{"formula": "Mg3Al2GeO8", "sg": "Cm", "case": "Va_O× center (site 6 of 8), supercell of 28 atoms", "xc": "GW (G₀W₀@r2SCAN)", "computed highest occupied to lowest unoccupied eigenvalue gap [eV]": 2.660}
{"formula": "orthorhombic ruthenium diboride", "case": "S_B center, 1/16 substitution", "xc": "optPBE-vdW", "electronic DOS in a window of about ±0.4 eV centered on the Fermi energy [states/eV per atom]": 0.296}
{"formula": "CaLi4P2", "sg": "C2/m", "xc": "r²SCAN", "cell volume per atom [Å3/atom]": 17}
{"formula": "In2GeSTe2", "sg": "P3m1", "case": "(11-20) surface, 8.3 Å film", "xc": "optPBE-vdW", "workfunction [eV]": 4.8}